Calculations on Cu3FeS4 in I-42m with DFT-r2SCAN yield an energy of formation of -0.41 eV/atom.
With r2SCAN+rVV10, we obtain for BaMg2As2(10-11) [P-3m1] with a silver(111) [Fm-3m] overlayer, coincidence cell 3 a shortest distance across of 2.60 Å and an interface dipole of 1.60 eV.
Calculations on zirconia(110) [Pca21] with an aluminum fluoride (01-12) [R-3c] overlayer with r2SCAN+rVV10 yield a work of separation of 1.13 J/m², a shortest distance across of 1.77 Å and an interface dipole of 1.99 eV.
Calculations on a film of InGaP2(100) [P-4m2] [zincblende (110)] on barium titanate (100) [Amm2], coincidence cell 4 with r2SCAN+rVV10 with HSE06 band edges yield a valence offset (film less substrate) of 2.82 eV and a conduction offset (film less substrate) of 1.09 eV.
Calculations on zirconium(10-10) [P63/mmc] with a niobium carbide (100) [Fm-3m] overlayer with r2SCAN+rVV10 yield a work of separation of 3.79 J/m², a shortest distance across of 2.22 Å and a contact potential of -0.0454 eV.
With r2SCAN+rVV10 with HSE06 band edges, we obtain for zirconium trisulfide (001) [P21/m] covered by aluminum(111) [Fm-3m] (remark: this method failed a lab check: a barrier's change between two metals on one substrate) an electron barrier of 0.229 eV and a hole barrier of 1.74 eV.
With r2SCAN+rVV10, we obtain for calcium zirconate (010) [Pnma] with a palladium(100) [Fm-3m] overlayer a shortest distance across of 2.10 Å and an interface dipole of 0.825 eV.
With r2SCAN+rVV10 with HSE06 band edges, we obtain for P-3m1 Li2CeP2(0001) on R-3m Sb2Te3(0001) a valence offset (film less substrate) of -0.224 eV and a conduction offset (film less substrate) of 1.00 eV.